Calculations on NH3 on the dmpd-covered Ru(10-15) surface (1.2 dmpd nm⁻²) (1.69 nm² cell, dmpd: 2,4-dimethylpentadienyl) with r2SCAN+rVV10//rev-vdW-DF2 (remark: the same calculation in rev-vdW-DF2 missed its lab check on clean surfaces; the clean surface's cell may differ in width) yield a change in adsorption energy from the clean surface (positive if weaker) of 0.14 eV.

Calculations on H2O on Rh(211) in the presence of preadsorbed acac (1.7 ligands/nm²) (1.78 nm² cell, acac: acetylacetonate) with RPBE//rev-vdW-DF2 (remark: the same calculation in rev-vdW-DF2 missed its lab check on clean surfaces; the clean surface's cell may differ in width) yield a change in adsorption energy from the clean surface (positive if weaker) of -0.16 eV.

Calculations on Ir(hfac)(CO)2 adsorbed on Ir(111) precovered with 11.2 Al per nm² (1.61 nm² cell, hfac: hexafluoroacetylacetonate) with optB88-vdW//rev-vdW-DF2 (remark: the same calculation in rev-vdW-DF2 missed its lab check on clean surfaces; the surface itself rearranges; it may split as it lands; the search may have missed a lower arrangement of the layer; it binds differently on the clean surface) yield a change in adsorption energy from the clean surface (positive if weaker) of -3.12 eV.

Calculations on OH on Mo(110) in the presence of preadsorbed acac (2.3 ligands/nm²) (1.75 nm² cell, acac: acetylacetonate) with r2SCAN+rVV10//rev-vdW-DF2 (remark: the same calculation in rev-vdW-DF2 missed its lab check on clean surfaces; the layer rearranges into a lower form than its reference; the clean surface's cell may differ in width) yield a change in adsorption energy from the clean surface (positive if weaker) of 0.20 eV.

Calculations on Si2Cl6/Si-terminated Mo3Si(110) with an F precoverage of 14.8 nm⁻² (1.35 nm² cell) with optB88-vdW//rev-vdW-DF2 (remark: the same calculation in rev-vdW-DF2 missed its lab check on clean surfaces; the surface itself rearranges; the layer rearranges into a lower form than its reference; may include a further rebuilding of the surface; it binds differently on the clean surface) yield a change in adsorption energy from the clean surface (positive if weaker) of 0.12 eV.